{"formula": "PH3 adsorbed on H-terminated Ge(111), with one H on each top Ge atom", "case": "intact molecule, surface coverage 0.80 nm^-2", "xc": "rev-vdW-DF2//r²SCAN+rVV10", "remark": "not checked against measurements", "electronic adsorption energy ΔE_ads, exothermic negative [eV]": -0.13}
{"formula": "hydroxylated α-phase Al2O3(0001) at 15.3 bridging OH per nm²", "case": "reaction O-H* + BMe3 → O-BMe2* + CH4 (first ligand exchange), cell area 1.37 nm²", "xc": "r²SCAN+rVV10", "change in zero-point energy from the adsorbed initial state to the transition state [eV]": 0.02, "ZPE(TS) − ZPE(separated reactants) [eV]": 0.08, "ZPE correction to the pre-reaction adsorption energy [eV]": 0.06, "zero-point contribution to the reaction energy, with reactants and products each at infinite separation [eV]": 0.01}
{"formula": "B4 CaO with 2 Be_Ca per 16 f.u.", "case": "one SQS supercell, lattice and ions fully relaxed", "xc": "LDA", "remark": "not checked against measurements; the wurtzite cell's phonons weren't tested", "polymorph energy relative to rock salt [meV per formula unit]": 170.5}
{"formula": "bare Si(100), with buckled dimers (p(2×2))", "case": "one impact of a neutral 25 eV Ne atom, incident along the normal, on a line that passes 1.79 Å from Si at the top and 0.84 Å from Si 1.4 Å below the top, slab at 0 K, depths below the host's highest atom, negative above it", "xc": "r²SCAN molecular dynamics", "remark": "one trajectory, not a mean", "instantaneous penetration depth of the projectile at 0.8 fs [Å]": -2.77, "instantaneous penetration depth of the projectile at 5.1 fs [Å]": -2.12, "instantaneous penetration depth of the projectile at 9.3 fs [Å]": -1.47, "instantaneous penetration depth of the projectile at 13.6 fs [Å]": -0.82, "instantaneous penetration depth of the projectile at 18.1 fs [Å]": -0.18, "instantaneous penetration depth of the projectile at 22.9 fs [Å]": 0.45}
{"formula": "oxygen vacancy close to the interface between amorphous SiO2 and (-201) β-Ga2O3", "case": "1.7 Å into β-Ga2O3 from interface 2, site bonded to 3 Ga", "xc": "HISS", "remark": "one site in one model; a nearby site is lower; a lower state of another sort isn't counted; includes a wider rearrangement of the stack; not converged with the cell's size; the same calculation in HSE06 missed its lab check", "effective U for charge state +1 [eV]": -0.02}
{"formula": "monoclinic hafnia", "case": "Sr substitutional on Hf next to an O vacancy, O site with 3 Hf ligands, mean bond length 2.08 Å, net spin moment 0 μB when the charge is +2 and 1 μB when it is +1, metastable geometry at charge +1", "xc": "DD-r²SCAN", "remark": "one charge is never the lowest (negative U); such barriers missed their lab check, and real ones can be far lower", "Marcus barrier for conduction-band electron capture by the +2 charge state [eV]": 0.17}
{"formula": "aluminum nitride (AlN)", "case": "Li substitutional on Al next to an O substitutional on N, charge 0, spin 1/2, about Cs symmetry, nucleus: N with 3 Al at 1.89 Å and 1 Li at 2.35 Å, with the most spin", "xc": "HSE06", "PAW-sphere p spin population of the atom [electrons]": 0.482}
{"formula": "polar orthorhombic (Pca21) Hf0.5Zr0.5O2 with Lu on 6.25% of the cation sites and compensating vacancies on 1.56% of the O sites", "case": "(001) film at 0% biaxial strain, one quasi-random Hf15Zr15Lu2O63 cell, uniform polarization reversal with the polar and spacer layers swapping roles", "xc": "r²SCAN", "remark": "not checked against measurements", "energy difference between the reversed and initial states at fixed dopant positions [meV per formula unit]": 13.8, "half of the polarisation reversal 2P_s along the c-axis [μC/cm2]": 47.4}
{"formula": "amorphous In-Ga-Zn oxide (In:Ga:Zn = 1:2:1)", "case": "O atom (neighbours Ga at 1.95 Å (which has 4 O), Zn at 2.07 Å (3 O), Zn at 2.09 Å (5 O), In at 2.11 Å (4 O); 2.42 Å from the defect) at an O vacancy (charge 0; the missing O was bonded to 1 In, 1 Ga and 1 Zn; nearest metals Ga at 1.6 Å, Zn at 1.8 Å, In at 2.5 Å, Zn at 3.2 Å and Ga at 3.3 Å)", "xc": "r²SCAN", "remark": "such values missed their lab check; a learned potential made the glass", "¹⁷O quadrupole coupling C_Q (eQV_zz/h) [MHz]": 1.77, "electric field gradient asymmetry parameter": 0.42}
{"formula": "cyclo[CCH2CH2CHCHCH2CH2CH]_ad + O_ad → cyclo[CCCH2CH2CHCHCH2CH2]_ad + OH_ad on the (100) surface of Ir", "xc": "harmonic transition-state theory on r²SCAN+rVV10//rev-vdW-DF2", "remark": "the same calculation in rev-vdW-DF2 missed its lab check on barriers", "lg(kf/s⁻¹) at 200 °C, site-normalised, unit coverages": 9.1, "lg(kf/s⁻¹) at 300 °C, site-normalised, unit coverages": 9.8, "lg(kf/s⁻¹) at 400 °C, site-normalised, unit coverages": 10.3, "log₁₀(k_−1/s⁻¹), reverse step, per site with θ = 1 for each reacting adsorbate, T = 300 °C": 2.2}
{"formula": "non-crystalline In2O3", "case": "O atom (bonded to 3 In at 2.06 to 2.35 Å), defect-free quenched configuration #5", "xc": "LAK on r²SCAN geometries", "remark": "such values missed their lab check; a learned potential made the glass", "¹⁷O quadrupole coupling C_Q (eQV_zz/h) [MHz]": 4.44}
{"formula": "aqueous cleavage of the Ge-Ge bond of Ge(OH)-Ge at a corner of a ten-atom cage cut from germanium and capped with H, as on a (111) face (a cluster model of germanium) by water", "case": "in neat water with 3 additional explicit waters, associative route", "xc": "ωB97M-V/SMD//B3LYP-D4", "remark": "this method missed its lab check", "electronic energy of the reactant complex relative to the isolated reactants [kJ/mol]": -39.5, "Eel(TS1) − Eel(separated reactants) for Ge–O bond formation with 2 H transfers [kJ/mol]": 93.2, "electronic energy of INT1 (adduct) relative to the isolated reactants [kJ/mol]": 89.6, "electronic energy change from the isolated reactants to the second intermediate (bond cleaved, center bearing a new group) [kJ/mol]": 92.8, "electronic energy change from the separated reactants to transition state 3 (hydrogen transfer) [kJ/mol]": 95.5, "electronic energy of INT3 with respect to the isolated reactants, scissile bond broken and a new group attached to the central atom [kJ/mol]": 92.0}